First-principles data

potassium hexafluoroiridate(V) in No. 166, (11-20) surface plane, 7.6-Å-thick slab by DFT-PBEsol => workfunction 6.99 eV
NiCo3 in No. 166, (11-20) surface plane, 7.3-Å-thick slab by vdW-DF-C09 => workfunction 4.24 eV
BSi2As in I-42d, (110) surface, 7.2 Å film by LAK => workfunction 4.62 eV
magnesium silicide in No. 189, (10-10) surface plane, 6.1-Å-thick slab by DFT (LDA) => workfunction 4.06 eV
Y3Rh2Sn, (101) film, about 10 Å thick (on the ordered crystal's own axes), with Pt for the outermost Rh by DFT-PBEsol => workfunction 3.74 eV
In3Y4Mg in No. 139, (100) surface plane, 5.2-Å-thick slab by DFT-HSE06 => workfunction 3.59 eV
zinc indium selenide in No. 156, 2D sheet, 1L nanosheet by mTASK (remark: doubtful) => workfunction 6.48 eV
MoV10 in No. 12, (100) surface plane, 15.9-Å-thick slab by r2SCAN+D3(BJ)-ATM => workfunction 3.64 eV